Calculated properties

crystal, symmetry, system, functional, remark, result
gas-phase proton-transfer reaction Si(CH3)4 + N2H4 → Si(CH3)3(NHNH2) + CH4, -, -, ωB97M-V//ωB97X-D3(BJ), -, "H(products) − H(reactants) at 298 K -61.1 kJ mol⁻¹; ΔG_rxn (100 °C, 1 bar) -62.5 kJ mol⁻¹; ΔG_rxn (200 °C, 1 bar) -62.6 kJ mol⁻¹; ΔG_rxn (300 °C, 1 bar) -62.7 kJ mol⁻¹; ΔG_rxn (400 °C, 1 bar) -62.7 kJ mol⁻¹"
sapphire (Al2O3), -, "point defect Ta_i, charge +1, spin 1, about S6 symmetry, nucleus: O with 4 Al at 1.84 to 1.98 Å, 4.29 Å from the atom with the most spin, mean of 6 alike", HSE06, -, a_iso(¹⁷O) -0.78 MHz; anisotropic ¹⁷O hyperfine coupling constant b (A∥ = a + 2b) -0.22 MHz; local spin population from Voronoi analysis 0.002 electrons; net p-electron spin within the atom's projector augmented-wave sphere 0.001 electrons
SiC, P63mc, "interstitial Si at the C core of the Frank partial of vacancy type, 4H polytype, Burgers vector 1/4[0001], line along ⟨11-20⟩, fault plane (0001), lowest core structure found, one defect per 12.3 Å of line", r²SCAN, not checked against measurements, "core-site defect level (+2/+1) above bulk Ev 0.71 eV; core-site defect level (+1/0) above bulk Ev 1.35 eV; +3/+2 charge-state transition energy in the bulk crystal, away from the dislocation, referenced to the bulk valence band edge 0.53 eV; +2/0 charge-state transition energy in the bulk crystal, away from the dislocation, referenced to the bulk valence band edge 1.81 eV"
β-Si3N4(0001) with 6.0 × 10^14 cm⁻² NH2 and 6.0 × 10^14 cm⁻² NH, -, "etch step F2(g) → 2 F (near the surface, with no covalent bond to it), with none of the surface's bonds parted, where those two aren't free atoms, but lie 2.0 Å apart as the molecule's anion (the first reaction of F2 near the Si-N back bond of (*N)2SiF2; once the site has reacted with 1 HF; the site also has a dative bond to *NH2), 1.50 nm² surface cell", RPBE//r²SCAN+rVV10, "not checked against measurements; its electronic state is in doubt; the gas has taken charge in one state, which semilocal DFT tends to put too low", reaction energy from the separated reactants to the product -1.24 eV
rock salt Zn0.67Mg0.33O with Zr on 4.17% of the cation sites and compensating vacancies on 4.17% of the cation sites, -, "stress-free, one quasi-random Zn28Mg16Zr2O48 cell", HSE06 on r²SCAN+rVV10 geometries, the same calculation in r2SCAN+rVV10 missed its lab check, relative energy (wurtzite phase = 0) 55.5 meV per formula unit
a shorted capacitor of polar (Pca21) Hf0.5Zr0.5O2 (001) between Ta-ended TaN(111) electrodes, -, "10 cation planes thick, ordered alloy, rock-salt TaN strained to fit the film, abrupt single-domain model, polarization counted from cubic fluorite", r²SCAN+rVV10, the same calculation in HSE06 missed its lab check; an electrode reconstructed, n-type SBH (polarization away from the interface) 1.04 eV; electron barrier Φe at the interface with positive bound polarization charge 1.83 eV; hole SBH at the interface on the tail side of the polarization vector 3.58 eV; hole barrier height for polarization directed toward the interface 2.79 eV
amorphous In-Zn-O with In:Zn = 2:1, -, nearest metal to an H on metal at an O vacancy holding two H (charge 0), r²SCAN, "such values missed their lab check, which had only other elements; a learned potential made the glass; some sites aren't minima in HSE06; some sites include a lasting rearrangement of the glass", "average magnitude of C_Q = e²qQ/h for ¹¹⁵In over 12 sites where the species is In 240 MHz; magnitude of the ¹¹⁵In NQCC C_Q, lowest of 12 In-occupied sites 65 MHz; upper end of the range of ¹¹⁵In C_Q magnitudes at 12 indium sites 396 MHz; 1σ width of the distribution of indium-115 quadrupolar coupling (C_Q) magnitudes over 12 In sites 100 MHz; mean magnitude of the nuclear quadrupole coupling constant C_Q of ¹¹⁵In over the 6 sites bonded to 4 O and 1 H 207 MHz; mean magnitude of the nuclear quadrupole coupling constant C_Q of ¹¹⁵In over the 5 sites bonded to 5 O and 1 H 307 MHz"
HCN* → CN* + H* on Pt(111), -, -, r²SCAN+rVV10//rev-vdW-DF2, not checked against measurements, reaction energy with each species adsorbed separately -0.10 eV